DFT results

[r²SCAN] amorphous phase of In-Ga-Zn-O with 1:3:6 cation stoichiometry, Ga atom (bonded to 4 O; 2.78 Å from the defect) at an O vacancy (charge +2; the missing O was bonded to 1 Ga and 2 Zn; nearest metals Zn at 1.8 Å, Ga at 2.4 Å, Zn at 2.5 Å, Zn at 2.7 Å and Ga at 2.8 Å) (remark: not checked against measurements; a learned potential made the glass; includes a lasting rearrangement of the glass; without the cell's charged background, about 0.2 eV higher per unit of positive charge; with the core hole its sign may differ): initial-state ΔBE(Ga 1s) vs. the Ga mean in the defect-free film = 0.07 eV, Ga 1s binding energy shift in the initial-state approximation, relative to the same atom without the defect = -0.07 eV
[r²SCAN] amorphous Ga-Zn mixed oxide with a molar Ga-to-Zn ratio of 2:1, Ga atom (bonded to 4 O; 3.62 Å from the defect) at an O vacancy holding two H (charge +2; as one H on metal and a hydroxyl; the missing O was bonded to 2 Ga and 2 Zn; nearest metals Ga at 1.7 Å, Ga at 2.3 Å, Zn at 2.4 Å, Zn at 2.5 Å and Ga at 3.5 Å) (remark: not checked against measurements; a learned potential made the glass; without the cell's charged background, about 0.2 eV higher per unit of positive charge; with the core hole its sign may differ): initial-state ΔBE(Ga 1s) vs. the Ga mean in the defect-free film = 0.01 eV, Ga 1s binding energy shift in the initial-state approximation, relative to the same atom without the defect = 0.16 eV
[r²SCAN] amorphous In-Ga-Zn oxide (In:Ga:Zn = 1:4:1), Ga atom (bonded to 4 O; 2.42 Å from the defect) at interstitial H (charge +1; as a hydroxyl; nearest metals Ga at 2.4 Å, Ga at 2.4 Å, Ga at 2.8 Å, Zn at 3.0 Å and Ga at 3.1 Å) (remark: not checked against measurements; a learned potential made the glass; without the cell's charged background, about 0.2 eV higher per unit of positive charge; with the core hole its sign may differ): initial-state ΔBE(Ga 1s) vs. the Ga mean in the defect-free film = 0.38 eV, Ga 1s binding energy shift in the initial-state approximation, relative to the same atom without the defect = 0.38 eV
[r²SCAN] amorphous phase of In-Ga-Zn-O with 1:3:2 cation stoichiometry, Ga atom (bonded to 5 O; 3.06 Å from the defect) at interstitial H (charge -1; as H on metal; nearest metals Ga at 1.6 Å, Zn at 1.8 Å, Ga at 3.1 Å, In at 3.2 Å and Ga at 3.3 Å) (remark: not checked against measurements; a learned potential made the glass; usually not the lowest form at this charge; without the cell's charged background, about 0.2 eV higher per unit of positive charge; with the core hole its sign may differ): initial-state ΔBE(Ga 1s) vs. the Ga mean in the defect-free film = 0.25 eV, Ga 1s binding energy shift in the initial-state approximation, relative to the same atom without the defect = 0.20 eV
[r²SCAN] amorphous Ga2O3, Ga atom (bonded to 5 O; 3.65 Å from the defect) at an O vacancy holding two H (charge 0; as two H on metals; the missing O was bonded to 3 Ga; nearest metals Ga at 1.8 Å, Ga at 1.9 Å, Ga at 2.0 Å, Ga at 2.8 Å and Ga at 3.2 Å) (remark: not checked against measurements; a learned potential made the glass; with the core hole its sign may differ): initial-state ΔBE(Ga 1s) vs. the Ga mean in the defect-free film = -0.08 eV, Ga 1s binding energy shift in the initial-state approximation, relative to the same atom without the defect = 0.01 eV
[r²SCAN] amorphous Ga-Zn oxide (Ga:Zn = 1:1), Ga atom (bonded to 4 O; 2.95 Å from the defect) at interstitial H (charge -1; as a hydroxyl; nearest metals Zn at 2.5 Å, Ga at 2.5 Å, Zn at 2.5 Å, Ga at 2.6 Å and Ga at 3.0 Å) (remark: not checked against measurements; a learned potential made the glass; metals trap two of the electrons; includes a lasting rearrangement of the glass; without the cell's charged background, about 0.2 eV higher per unit of positive charge; with the core hole its sign may differ): initial-state ΔBE(Ga 1s) vs. the Ga mean in the defect-free film = -0.18 eV, Ga 1s binding energy shift in the initial-state approximation, relative to the same atom without the defect = 0.33 eV
[r²SCAN] amorphous phase of In-Ga-Zn-O with 2:1:3 cation stoichiometry, Ga atom (bonded to 4 O; 3.34 Å from the defect) at an O vacancy holding one H (charge -1; as H on metal; the missing O was bonded to 1 In, 1 Ga and 1 Zn; nearest metals Zn at 1.7 Å, Ga at 1.7 Å, In at 2.3 Å, In at 2.8 Å and Zn at 3.2 Å) (remark: not checked against measurements; a learned potential made the glass; it may ionize in a larger cell; metals trap two of the electrons, and in HSE06 such forms are almost never as stable as charge +1; without the cell's charged background, about 0.2 eV higher per unit of positive charge; with the core hole its sign may differ): initial-state ΔBE(Ga 1s) vs. the Ga mean in the defect-free film = -0.15 eV, Ga 1s binding energy shift in the initial-state approximation, relative to the same atom without the defect = 0.05 eV
[r²SCAN] amorphous In-Ga mixed oxide with a molar In-to-Ga ratio of 1:2, Ga atom (bonded to 5 O; 2.31 Å from the defect) at interstitial H (charge +1; as a hydroxyl; nearest metals Ga at 2.3 Å, In at 2.4 Å, In at 2.6 Å, Ga at 2.7 Å and In at 2.9 Å) (remark: not checked against measurements; a learned potential made the glass; without the cell's charged background, about 0.2 eV higher per unit of positive charge; with the core hole its sign may differ): initial-state ΔBE(Ga 1s) vs. the Ga mean in the defect-free film = -0.08 eV, Ga 1s binding energy shift in the initial-state approximation, relative to the same atom without the defect = 0.13 eV
[r²SCAN] amorphous In-Ga oxide (In:Ga = 1:5), Ga atom (bonded to 5 O; 2.21 Å from the defect) at an O vacancy (charge 0; the missing O was bonded to 3 Ga; nearest metals Ga at 1.4 Å, Ga at 1.8 Å, Ga at 2.2 Å, Ga at 3.4 Å and Ga at 3.4 Å) (remark: not checked against measurements; a learned potential made the glass; with the core hole its sign may differ): initial-state ΔBE(Ga 1s) vs. the Ga mean in the defect-free film = 0.51 eV, Ga 1s binding energy shift in the initial-state approximation, relative to the same atom without the defect = 0.38 eV
[r²SCAN] low-density amorphous InGaZnO4 (5.24 g/cm³), Ga atom (bonded to 4 O; 2.53 Å from the defect) at an O vacancy with one H 2.1 Å away (charge -1; as H on metal; the missing O was bonded to 2 Ga and 1 Zn; the metals nearest to the vacant site are Ga at 1.4 Å, Ga at 1.4 Å, Zn at 1.9 Å, Ga at 3.8 Å and In at 3.8 Å) (remark: not checked against measurements; a learned potential made the glass; metals trap two of the electrons, and in HSE06 such forms are almost never as stable as charge +1; without the cell's charged background, about 0.2 eV higher per unit of positive charge; with the core hole its sign may differ): initial-state ΔBE(Ga 1s) vs. the Ga mean in the defect-free film = -0.05 eV, Ga 1s binding energy shift in the initial-state approximation, relative to the same atom without the defect = -0.07 eV
[r²SCAN] amorphous phase of In-Ga-Zn-O with 1:2:1 cation stoichiometry, Ga atom (bonded to 4 O; 3.97 Å from the defect) at interstitial H (charge -1; as H on metal; nearest metals Ga at 1.7 Å, In at 2.1 Å, Zn at 3.5 Å, Ga at 3.6 Å and Ga at 3.8 Å) (remark: not checked against measurements; a learned potential made the glass; usually not the lowest form at this charge; includes a lasting rearrangement of the glass; without the cell's charged background, about 0.2 eV higher per unit of positive charge; with the core hole its sign may differ): initial-state ΔBE(Ga 1s) vs. the Ga mean in the defect-free film = 0.58 eV, Ga 1s binding energy shift in the initial-state approximation, relative to the same atom without the defect = 0.04 eV
[r²SCAN] amorphous Ga-Zn mixed oxide with a molar Ga-to-Zn ratio of 5:1, Ga atom (bonded to 4 O; 3.89 Å from the defect) at an O vacancy (charge +2; the missing O was bonded to 3 Ga; nearest metals Ga at 1.9 Å, Ga at 2.2 Å, Ga at 2.3 Å, Ga at 3.0 Å and Ga at 3.5 Å) (remark: not checked against measurements; a learned potential made the glass; without the cell's charged background, about 0.2 eV higher per unit of positive charge; with the core hole its sign may differ): initial-state ΔBE(Ga 1s) vs. the Ga mean in the defect-free film = -0.08 eV, Ga 1s binding energy shift in the initial-state approximation, relative to the same atom without the defect = -0.03 eV